Calculated properties

1. underdense amorphous InGaZnO4 of density 4.75 g/cm³, O atom (bonded to 1 In, 1 Ga and 1 Zn; to 2 In, 1 Ga and 1 Zn without the defect; 1.85 Å from the defect) at interstitial H (charge +1; as a hydroxyl; nearest metals Zn at 2.4 Å, In at 2.5 Å, Zn at 2.8 Å, Zn at 2.9 Å and Ga at 3.2 Å): r²SCAN (remark: such values missed their lab check; a learned potential made the glass; includes a lasting rearrangement of the glass) oxygen-17 quadrupolar coupling C_Q 3.26 MHz, quadrupole asymmetry parameter η 0.21
2. amorphous In-Ga-Zn oxide (In:Ga:Zn = 2:1:2), O atom (bonded to 3 In and 1 Zn at 2.01 to 2.20 Å), defect-free, quenched sample 2: r²SCAN (remark: such values missed their lab check; a learned potential made the glass) oxygen-17 quadrupolar coupling C_Q 0.79 MHz, quadrupole asymmetry parameter η 0.82
3. amorphous In-Ga-Zn-O (In:Ga:Zn = 1:1:4), O atom (bonded to 4 Zn; 3.64 Å from the defect) at an O vacancy holding two H (charge +2; as one H on metal and a hydroxyl; the missing O was bonded to 1 Ga and 2 Zn; nearest metals Ga at 1.8 Å, Zn at 1.9 Å, Zn at 2.9 Å, Ga at 3.3 Å and Zn at 3.4 Å): r²SCAN (remark: such values missed their lab check; a learned potential made the glass) oxygen-17 quadrupolar coupling C_Q 2.36 MHz, quadrupole asymmetry parameter η 0.77
4. amorphous In-Ga oxide (In:Ga = 1:5), O atom (bonded to 3 Ga; 3.98 Å from the defect) at interstitial H (charge -1; as H on metal; nearest metals Ga at 1.7 Å, Ga at 1.8 Å, Ga at 2.3 Å, Ga at 2.8 Å and In at 3.3 Å): HSE06 on r2SCAN geometries (remark: such values missed their lab check; a learned potential made the glass; usually not the lowest form at this charge) oxygen-17 quadrupolar coupling C_Q 5.63 MHz
5. amorphous In-Ga-Zn-O (In:Ga:Zn = 3:2:1), O atom (bonded to 3 In and 1 Zn; 2.34 Å from the defect) at an O vacancy holding one H (charge -1; as H on metal; the missing O was bonded to 3 In and 1 Ga; nearest metals Ga at 1.6 Å, In at 1.7 Å, In at 2.3 Å, In at 2.5 Å and Ga at 3.7 Å): HSE06 on r2SCAN geometries (remark: such values missed their lab check; a learned potential made the glass; it may ionize in a larger cell; metals trap two of the electrons, and in HSE06 such forms are almost never as stable as charge +1; the sign means little, as η is near 1) oxygen-17 quadrupolar coupling C_Q 4.07 MHz
6. amorphous In-Ga-Zn-O (In:Ga:Zn = 3:1:2), O atom (bonded to 2 In and 2 Zn; 3.36 Å from the defect) at interstitial H (charge -1; as H on metal; nearest metals Zn at 1.8 Å, In at 1.8 Å, Ga at 2.3 Å, Zn at 2.6 Å and In at 3.5 Å): r²SCAN (remark: such values missed their lab check; a learned potential made the glass; usually not the lowest form at this charge) oxygen-17 quadrupolar coupling C_Q -2.25 MHz, quadrupole asymmetry parameter η 0.09
7. amorphous In-Ga-Zn-O (In:Ga:Zn = 1:4:1), O atom (bonded to 3 Ga; 1.85 Å from the defect) at an O vacancy (charge +2; the missing O was bonded to 3 Ga; nearest metals Ga at 2.0 Å, Ga at 2.1 Å, Ga at 2.2 Å, Ga at 2.9 Å and Ga at 3.5 Å): r²SCAN (remark: such values missed their lab check; a learned potential made the glass; includes a lasting rearrangement of the glass) oxygen-17 quadrupolar coupling C_Q 5.59 MHz, quadrupole asymmetry parameter η 0.40
8. amorphous Ga2O3, O atom (bonded to 3 Ga; 3.81 Å from the defect) (the higher in coupling of 2 such) at interstitial H (charge +1; as a hydroxyl; nearest metals Ga at 2.3 Å, Ga at 2.4 Å, Ga at 2.5 Å, Ga at 2.7 Å and Ga at 3.1 Å): HSE06 on r2SCAN geometries (remark: such values missed their lab check; a learned potential made the glass) oxygen-17 quadrupolar coupling C_Q 5.89 MHz
9. a-In-Zn-O (cation ratio In:Zn = 5:1), O atom (bonded to 3 In and 1 Zn; 3.56 Å from the defect) at interstitial H (charge +1; as a hydroxyl; nearest metals Zn at 2.2 Å, In at 2.5 Å, In at 2.5 Å, Zn at 2.7 Å and In at 2.8 Å): HSE06 on r2SCAN geometries (remark: such values missed their lab check; a learned potential made the glass; the sign means little, as η is near 1) oxygen-17 quadrupolar coupling C_Q 1.46 MHz
10. amorphous In-Ga-Zn-O (In:Ga:Zn = 2:3:1), O atom (bonded to 2 In and 1 Ga at 1.89 to 2.13 Å), defect-free, quenched sample 1: r2SCAN with semicore states (remark: such values missed their lab check; a learned potential made the glass) oxygen-17 quadrupolar coupling C_Q 5.12 MHz
11. a-Ga-Zn-O (cation ratio Ga:Zn = 1:5), O atom (bonded to 1 Ga and 3 Zn at 1.86 to 2.38 Å), defect-free, quenched sample 2: r²SCAN (remark: such values missed their lab check; a learned potential made the glass) oxygen-17 quadrupolar coupling C_Q 4.29 MHz, quadrupole asymmetry parameter η 0.21
12. amorphous In2O3, O atom (bonded to 4 In; to 3 In without the defect; 2.99 Å from the defect) at interstitial H (charge -1; as a hydroxyl; nearest metals In at 2.6 Å, In at 2.7 Å, In at 2.7 Å, In at 3.2 Å and In at 3.2 Å): r²SCAN (remark: such values missed their lab check; a learned potential made the glass; it may ionize in a larger cell; metals trap two of the electrons, and in HSE06 such forms are almost never as stable as charge +1; includes a lasting rearrangement of the glass) oxygen-17 quadrupolar coupling C_Q -2.33 MHz, quadrupole asymmetry parameter η 0.07
13. a-In-Ga-O (cation ratio In:Ga = 2:1), O atom (of a hydroxyl; neighbours In at 2.11 Å (which has 5 O), In at 2.25 Å (5 O), In at 2.31 Å (6 O); H at 0.989 Å; 0.99 Å from the defect) at interstitial H (charge +1; as a hydroxyl; nearest metals In at 2.5 Å, In at 2.6 Å, Ga at 2.6 Å, In at 2.6 Å and In at 2.7 Å): LAK on r2SCAN geometries (remark: such values missed their lab check; a learned potential made the glass) oxygen-17 quadrupolar coupling C_Q -4.81 MHz, quadrupole asymmetry parameter η 0.40
14. a-In-Ga-O (cation ratio In:Ga = 3:1), O atom (bonded to 2 In and 1 Ga at 1.92 to 2.11 Å), defect-free, quenched sample 1: LAK on r2SCAN geometries (remark: such values missed their lab check; a learned potential made the glass) oxygen-17 quadrupolar coupling C_Q 5.85 MHz
15. amorphous In-Ga-Zn-O (In:Ga:Zn = 2:1:1), O atom (bonded to 3 In and 1 Zn; 3.16 Å from the defect) at an O vacancy (charge 0; the missing O was bonded to 1 Ga and 2 Zn; nearest metals Ga at 1.6 Å, Zn at 1.6 Å, Zn at 2.8 Å, Zn at 3.0 Å and Zn at 3.3 Å): LAK on r2SCAN geometries (remark: such values missed their lab check; a learned potential made the glass) oxygen-17 quadrupolar coupling C_Q 3.79 MHz
16. amorphous In-Ga-Zn oxide (In:Ga:Zn = 10:1:1), O atom (bonded to 2 In and 1 Zn at 1.93 to 2.15 Å), defect-free, quenched sample 3: r2SCAN with semicore states (remark: such values missed their lab check; a learned potential made the glass) oxygen-17 quadrupolar coupling C_Q 3.41 MHz